Simulation summary

Calculations on an antiparallel bilayer of HfS₂ on GaS sliding from AbbA BaC to AbbA CbA stacking (stacking listed bottom to top, anions in uppercase, layers strained to a common in-plane lattice constant) with rev-vdW-DF2 (remark: not checked against measurements) yield a peak interlayer shear stress (out of AbbA CbA stacking) of 411 MPa.